Calculations on the dissociation of adsorbed MoO₂Cl₂ into adsorbed MoO₂Cl and Cl on Mo/Si-terminated tetragonal MoSi₂(110) with rev-vdW-DF2 (remark: this method puts whole depositions too far uphill) yield a ΔE_r (each adsorbed species calculated separately) of 0.06 eV. Calculations on Ta-vacancy-assisted migration of Ta-site Mn in alpha-Ta (path: the lowest for long-range travel) with r2SCAN (remark: the same calculation in PBEsol missed its lab check) yield a volume of migration, defined as +∂E_m/∂p of 6.1 Å^3, a rate of change of the diffusion barrier with equibiaxial tensile strain in the (110) plane, lowest value over orientations of -94 meV/%, a biaxial strain sensitivity of the activation energy for migration, (110) plane, tension positive, signed maximum over orientations of -53 meV/% and a dE_m/dε (uniaxial stress ∥ [100], tensile ε > 0) of -19 meV/%. Calculations on GaN (wurtzite, P6_3mc) ((0001) thin film, -1% epitaxial strain, lowest unconstrained path found for ferroelectric switching of 48 f.u.) with r2SCAN (remark: not checked against measurements) yield a switching barrier E_b of 127.6 meV per formula unit. With rev-vdW-DF2, we obtain for chlorine loss from adsorbed SiClF₂ (SiClF₂* → SiF₂* + Cl*) on the Ni/Si-terminated NiSi(010) slab with bulk axes b < a < c a breaking Si-Cl bond distance at the TS of 2.81 Å, a TS imaginary mode frequency with a frozen slab (absolute value) of 40 cm-1, a q_Bader(ads) at the TS of -0.50 e and a ZPE difference between transition state and initial state of -0.03 eV. With B2GP-PLYP-D3(BJ)//ωB97X-D3(BJ), we obtain for the gas-phase dissociative electron attachment e⁻ + BBrI → BI⁻ + Br (remark: not checked against measurements) a thermochemical threshold at 0 K of 2.44 eV. Calculations on the reaction Ru(tmm)(CO)3* → Ru(CH2C(CH)CH2)(CO)3* + H* on Ru/Si-terminated CsCl-type RuSi(110) (tmm: trimethylenemethane) with RPBE//rev-vdW-DF2 (remark: this method puts whole depositions too far uphill) yield a ΔE_r (each adsorbed species calculated separately) of -0.07 eV. With HSE06, we obtain for a Vac_{Zr}-Hᵢ pair in zircon-type ZrSiO₄ (ground-state configuration in each charge state) (remark: not checked against measurements) a relaxation volume of the defect with charge -3, electron chemical potential at the VBM of 9.9 Å^3, a relaxation volume for q = -3, E_F at the CBM of -3.3 Å^3, a slope of defect formation energy vs. (001) biaxial tensile strain, charge state -3, Fermi level at VBM of -104 meV/%, a lowest slope of formation energy vs. tensile strain among defect orientations, uniaxial stress along [100], charge -3, Fermi level at the valence band maximum of -58 meV/% and a formation energy change per unit tensile strain under [100] uniaxial stress, highest value over orientations, q = -3, E_F at the valence band maximum of -42 meV/%. With r2SCAN, we obtain for a Zn atom (bonded to 3 O; to 4 O without the defect; 3.48 Å from the defect) at interstitial H (charge -1; as a hydroxyl; nearest metals Ga at 2.4 Å, Ga at 2.5 Å, Ga at 2.5 Å, Ga at 2.7 Å and In at 3.3 Å) in amorphous InGaZnO_x (In/Ga/Zn molar ratio 1/3/2) (remark: such values missed their lab check; a learned potential made the glass; it may ionize in a larger cell; metals trap two of the electrons, and in HSE06 such forms are almost never as stable as charge +1) a ⁶⁷Zn C_Q of 43.0 MHz and a η_Q of 0.60.